## (V_O + N) near the interface of amorphous SiO₂ with overlying orthorhombic HfO₂(100), 0.3 Å into the orthorhombic HfO2 from interface 1
r2SCAN meta-GGA results
remark: one site in one model; a metastable level in HSE06; the same calculation in HSE06 missed its lab check
CTL (0/-1) relative to the o-HfO₂ VBM: 1.45 eV